Computed values

At the ωB97M-V/SMD//B3LYP-D4 level, the reaction of HF with WO2(OH)–OWO2OH (model compound for WO3) that cleaves the W–O linkage in aqueous solution (4 additional explicit water molecules, 1 M etchant, pathway in which the metal first binds the incoming group) (remark: this method missed its lab check; includes the metal's uptake of water; the metal may hold too few waters; forms with a further bridge, which can be much lower, were left out) shows a complexation free energy at 25 °C (reactant complex minus separated reactants) of -38.3 kJ mol⁻¹, a Gibbs free energy of the first transition state (W-F bond formation and 2 H transfers) relative to the separated reactants at 25 °C of -22.6 kJ mol⁻¹, a Gibbs free energy change from the separated reactants to the bond-intact intermediate bearing a new non-water ligand on the metal center at 25 °C of -72.7 kJ mol⁻¹, a G(TS2) − G(separated reactants) for the W–O bond-breaking step at 25 °C of -16.1 kJ mol⁻¹ and a product-complex free energy at 25 °C, referenced to the free reactants of -49.3 kJ mol⁻¹.